Calculated properties

| compound | space group | system | functional | result |
|---|---|---|---|---|
| copper gallium chloride CuGaCl<sub>4</sub> | I-4 | - | HSE06 | calculated smallest direct band-gap energy E<sub>g</sub>,dir 3.93 eV; crystal density 2.70 g/cm³; energy relative to the most stable decomposition products -46 meV per atom |
| W3TeSe5 | P-62m | - | r2SCAN+rVV10 | average volume per atom 21.6 A^3/atom |
| yttrium molybdenum oxide Y<sub>2</sub>MoO<sub>5</sub> | C2/m | - | HSE06 | calculated smallest direct band-gap energy E<sub>g</sub>,dir 1.27 eV; calculated band gap with SOC 1.23 eV |
| intermetallic Zr<sub>2</sub>Ru<sub>5</sub>Ga<sub>2</sub> | Cmcm | - | r²SCAN | G 85 GPa; Young's modulus of elasticity 226 GPa |
| thorium molybdenum oxide ThMo<sub>2</sub>O<sub>8</sub> | P2<sub>1</sub>/c | Ru interstitial (Ru<sub>i</sub>) | the study of a defect (r2SCAN, against HSE06's band edges) | ΔH<sub>f</sub> of the defect at E<sub>F</sub> = E<sub>VBM</sub> + E<sub>g</sub>/2 in its most favorable growth limit 1.45 eV; formation energy of interstitial Ru at mid-gap, referenced to elemental Ru 1.45 eV |
| radium tin oxide RaSn<sub>2</sub>O<sub>5</sub> | C2/c | - | HSE06 | ΔE<sub>f</sub> -1.97 eV atom⁻¹ |
| intermetallic LaBi | I4/mmm | - | optB86b-vdW | crystal density 6.91 g/cm³; energy relative to the most stable decomposition products 365 meV per atom; density of states at the Fermi level 0.09 per eV per atom |
| Ba<sub>32</sub>Y<sub>15</sub>CuO<sub>48</sub>F<sub>16</sub> | Cm | - | r²SCAN | crystal density 5.52 g/cm³; energy relative to the most stable decomposition products 11 meV per atom; cohesive energy (E<sub>coh</sub>) 5.92 eV atom⁻¹ |